Computed values

| crystal | space group | experiment | functional | result |
|---|---|---|---|---|
| MoCoGa | I4mm, #107 | - | DFT-PBEsol | C12 143.7 GPa; C13 189.2 GPa; C33 258.4 GPa; C44 146.0 GPa; largest single-site spin moment (m_max) 0.275 Bohr magnetons; polycrystalline Poisson's ratio ν (Hill average) 0.312 |
| RuFeRhGa | F-43m, #216 | - | DFT-r2SCAN | C12 172.0 GPa; C44 134.5 GPa; largest single-site spin moment (m_max) 3.324 Bohr magnetons; polycrystalline Poisson's ratio ν (Hill average) 0.290; longitudinal sound speed in the polycrystalline material 6.060 km/s; transverse elastic wave velocity in the polycrystal 3.297 km/s |
| MoCo2Pt | I-4m2, #119 | - | DFT-PBEsol | C12 236.8 GPa; C13 210.3 GPa; C33 448.2 GPa; C44 157.9 GPa; largest single-site spin moment (m_max) 1.065 Bohr magnetons; polycrystalline Poisson's ratio ν (Hill average) 0.299 |
| CoNi3 | R-3m | CoNi3 (Fm-3m): ordered moment 1.9 μB (for Co, neutron diffraction) | DFT-r2SCAN | C12 149.4 GPa; C13 112.5 GPa; C33 422.6 GPa; C44 85.24 GPa; largest single-site spin moment (m_max) 1.954 Bohr magnetons; polycrystalline Poisson's ratio ν (Hill average) 0.291 |
| RuRh2Co | R-3m, #166 | - | DFT-PBEsol | C12 171.1 GPa; C13 139.2 GPa; C33 545.2 GPa; C44 143.5 GPa; largest single-site spin moment (m_max) 1.716 Bohr magnetons; polycrystalline Poisson's ratio ν (Hill average) 0.252 |
| Ti2CoCu | P4mm | - | DFT-PBEsol | C12 133.5 GPa; C13 130.7 GPa; C33 191.8 GPa; C44 85.40 GPa; largest single-site spin moment (m_max) 0.676 Bohr magnetons; polycrystalline Poisson's ratio ν (Hill average) 0.334 |
| Hf2FeCu | Fm-3m, #225 | - | DFT-PBEsol | C12 132.3 GPa; C44 58.41 GPa; largest single-site spin moment (m_max) 0.480 Bohr magnetons; polycrystalline Poisson's ratio ν (Hill average) 0.355; longitudinal sound speed in the polycrystalline material 4.255 km/s; transverse elastic wave velocity in the polycrystal 2.015 km/s |
| ScHfCoZn | P4mm | - | DFT-PBEsol | C12 84.58 GPa; C13 95.03 GPa; C33 155.9 GPa; C44 51.32 GPa; largest single-site spin moment (m_max) 0.391 Bohr magnetons; polycrystalline Poisson's ratio ν (Hill average) 0.320 |
| ScMnRh2 | Fm-3m, #225 | - | DFT-PBEsol | C12 131.6 GPa; C44 81.48 GPa; largest single-site spin moment (m_max) 3.657 Bohr magnetons; polycrystalline Poisson's ratio ν (Hill average) 0.315; longitudinal sound speed in the polycrystalline material 5.598 km/s; transverse elastic wave velocity in the polycrystal 2.910 km/s |
| Nb2Fe | I4/mmm, #139 | - | DFT-PBEsol | C12 191.7 GPa; C13 162.2 GPa; C33 250.1 GPa; C44 55.17 GPa; largest single-site spin moment (m_max) 1.084 Bohr magnetons; polycrystalline Poisson's ratio ν (Hill average) 0.398 |
| TiCo3Al2 | P4/mmm, #123 | - | DFT-PBEsol | C12 172.7 GPa; C13 137.3 GPa; C33 286.7 GPa; C44 113.9 GPa; polycrystalline Poisson's ratio ν (Hill average) 0.299; longitudinal sound speed in the polycrystalline material 6.840 km/s |
| AgCrTe2 | R-3m, #166 | - | DFT-PBEsol | C12 25.70 GPa; C13 42.02 GPa; C33 179.2 GPa; C44 2.74 GPa; largest single-site spin moment (m_max) 3.015 Bohr magnetons; polycrystalline Poisson's ratio ν (Hill average) 0.398 |